## triclinic Sc2ZrO5 (P-1)
r²SCAN results
lowest zone-center optical phonon frequency: 110 cm⁻¹
average frequency of the IR-active modes: 226 cm⁻¹

## rhombohedral AgSnCl3 (R3c)
r2SCAN+rVV10 results
lowest zone-center optical phonon frequency: 36 cm⁻¹
highest phonon frequency at Γ with the non-analytical term correction: 247 cm⁻¹
average frequency of the IR-active modes: 89 cm⁻¹

## monoclinic SbAsO4 (P21/m)
r2SCAN+rVV10 results
lowest zone-center optical phonon frequency: 40 cm⁻¹
highest phonon frequency at Γ with the non-analytical term correction: 944 cm⁻¹
lowest principal value of static ε_r: 6.23

## Rb2GeBr2Cl2 (Fmm2)
r2SCAN+rVV10 results
lowest zone-center optical phonon frequency: 39 cm⁻¹
highest phonon frequency at Γ with the non-analytical term correction: 259 cm⁻¹
average frequency of the IR-active modes: 82 cm⁻¹

## NaBeF3 (C2/c)
r2SCAN+rVV10 results
lowest zone-center optical phonon frequency: 71 cm⁻¹
highest phonon frequency at Γ with the non-analytical term correction: 1062 cm⁻¹

## orthorhombic Ca2CdP2 (Cmc21)
r2SCAN+rVV10 results
lowest zone-center optical phonon frequency: 85 cm⁻¹
highest phonon frequency at Γ with the non-analytical term correction: 347 cm⁻¹
average frequency of the IR-active modes: 184 cm⁻¹

## triclinic Li3Ca2Cl7 (P-1)
r2SCAN+rVV10 results
lowest zone-center optical phonon frequency: -89 cm⁻¹
highest phonon frequency at Γ with the non-analytical term correction: 381 cm⁻¹

## orthorhombic lithium aluminum disulfide (LiAlS2) (Pna21)
r2SCAN+rVV10 results
lowest zone-center optical phonon frequency: 96 cm⁻¹
highest phonon frequency at Γ with the non-analytical term correction: 532 cm⁻¹
average frequency of the IR-active modes: 387 cm⁻¹

## half-Heusler HfIrSb (F-43m)
r2SCAN+rVV10 results
lowest zone-center optical phonon frequency: 166 cm⁻¹
highest phonon frequency at Γ with the non-analytical term correction: 208 cm⁻¹

## Li7Ba2Zn (Imm2)
PBEsol results
lowest zone-center optical phonon frequency: 29 cm⁻¹
ω_max(Γ) without LO-TO splitting: 361 cm⁻¹
ν(Ba) for oscillation in unison with its own images: 52 cm⁻¹

## hexagonal disodium peroxide (Na2O2) (P-62m)
r2SCAN+rVV10 results
lowest zone-center optical phonon frequency: 169 cm⁻¹
highest phonon frequency at Γ with the non-analytical term correction: 866 cm⁻¹

## orthorhombic CsAgHfS3 (Cmcm)
r2SCAN+rVV10 results
lowest zone-center optical phonon frequency: -61 cm⁻¹
highest phonon frequency at Γ with the non-analytical term correction: 327 cm⁻¹